SiMe4 adsorbed on Si(111), with one H on each top Si atom (coverage 0.87 per nm², intact) was studied in r²SCAN+rVV10 (remark: not checked against measurements), where its adsorption energy (negative if bound) equals -0.26 eV.

Within rev-vdW-DF2, adsorbed SiCl₃CH₂CHCH₂ on Si-terminated CoSi₂(111) is found to have a zero-point energy change on adsorption of 0.02 eV, a net Bader charge on the adsorbate of -1.12 e, a work function change on adsorption (one adsorbate per 1.12 nm²) of -0.13 eV and a highest harmonic wavenumber of the adsorbate of 2952 cm-1.

Within HSE06 ΔSCF on r²SCAN geometries, the nearest metal to an H on metal at an O vacancy holding one H (charge -1; with two electrons trapped on metals) in amorphous In-Ga-Zn oxide (In:Ga:Zn = 3:2:1) (remark: not checked against measurements; a learned potential made the glass; without the cell's charged background, about 0.2 eV higher per unit of positive charge; most sites may ionize in a larger cell; some sites include a lasting rearrangement of the glass; most sites are probably less stable than at charge +1) is found to have a core-level In 3d binding-energy shift (relative to its element's mean in the defect-free film, mean over 4 sites where that is In) of 0.00 eV, a core-level In 3d binding-energy shift (relative to its element's mean in the defect-free film, lowest of 4 sites where that is In) of -0.29 eV and a core-level In 3d binding-energy shift (relative to its element's mean in the defect-free film, highest of 4 sites where that is In) of 0.55 eV.

Within HSE06-D3(BJ)//r²SCAN+rVV10 with a CCSD(T) cluster correction, the etch step (*Si)2GeCl2 + Cl2(g) → (*Si)GeCl3 + *SiCl (Cl2 breaking the Ge-Si back bond; once the site has reacted with 1 Cl2) on Si0.5Ge0.5(100)-(2×1), with one Cl on each dimer atom (at a site where one Ge atom starts bonded to Cl at 2.14, Cl at 2.24, Si at 2.37, Si at 2.46 Å, 1.22 nm² cell) (remark: not checked against measurements; includes the strain of a crowded layer; one random arrangement of the alloy) is found to have an adsorption energy before reaction (negative if bound) of -0.21 eV and a reaction energy (from the separated reactants to the product) of -2.38 eV.

Within RPBE//r²SCAN+rVV10, the reaction AlCl3(CO)* + CO(g) → AlCl3(CO)2* at a top Al atom (originally bonded to 3 O) on clean a-Al₂O₃ (1.11 nm² cell) (remark: not checked against measurements; a state may be metastable; one patch of a glass that a learned potential made) is found to have a reaction energy of the ligand's uptake of 0.21 eV.

Within HSE06+D3(BJ)//r²SCAN+rVV10, W_2 cluster supported on a WSe₂ monolayer (unreacted with the surface) (remark: the same calculation in r2SCAN+rVV10 missed its lab check; rests on an intact structure that is metastable against reacting with the surface) is found to have an energy of the heaped or upright form less the flat-lying form of 0.08 eV.

Within rev-vdW-DF2, Ag in place of one Cu atom 2.5 Å below the Cu(110) surface is found to have a height of Ag above the clean surface's top atoms of -2.43 Å, a displacement of Ag from the lattice site of 0.04 Å, a distance from Ag to the nearest Cu of 2.58 Å, a Bader charge of Ag of -0.17 e and a largest displacement of a host atom of 0.15 Å.

Within DFT (PBEsol), Cl substituting for Ni at the Σ3 (112)[1-10] symmetric tilt grain boundary in CsCl-type NiAl (one solute atom per 0.80 nm²) (remark: not checked against measurements) is found to have a segregation energy from a substitutional site in bulk NiAl (negative if bound) (most stable site) of -0.54 eV.

Within r2SCAN meta-GGA, an As dangling bond (back-bonded to two Ga and one Al) near the Al₂O₃/As-terminated GaAs(001) interface (1.0 Å into the GaAs from interface 2, the lower As-terminated (001) face of GaAs against Al2O3, total charge +1, reaction: among the atoms of As-H + H in a bond of the channel, a step that breaks As-Al and As-H and forms As-H and Ga-As) (remark: one path at one site in one model; a more direct path may be much lower; not checked against measurements) is found to have a forward barrier of 0.63 eV and a reverse barrier of 1.62 eV.

A boron–boron defect pair (B_{C}–B_{C}) in 4H-CSi (4H polytype, charge +1, spin 1/2, on the quasi-cubic site of C and the quasi-cubic site of C, about C1 symmetry, nucleus: C with 4 Si at 1.88 to 1.90 Å, 2.97 Å from the atom with the most spin) was studied in PBEsol on HSE06 geometries (remark: probably depends on the cell's size), where its isotropic ¹³C hyperfine coupling a equals 11.9 MHz, its axial ¹³C hyperfine coupling b (A∥ = a + 2b) equals 9.16 MHz and its net spin on the atom (in its Voronoi cell) equals 0.087 electrons.

An oxygen dopant on a sulfur site in tungstenite (S₂W) (P6₃/mmc) was studied in HSE06 hybrid DFT, where its only stable charge equals 0.00 e.

A surface Al atom (bonded to 6 Ru and 3 Al, and to S of the adsorbate; level with the adsorbate-free surface's top heavy atom) beside intact adsorbed COS on bare RuAl(110) (coverage 1.00 per nm²) was studied in RPBE ΔSCF on r²SCAN+rVV10 geometries (remark: its lab check passed, but had no case like this; at best metastable, as a reacted form is lower), where its core-level Al 2p3/2 binding-energy shift (relative to the substrate's own line) equals 0.50 eV.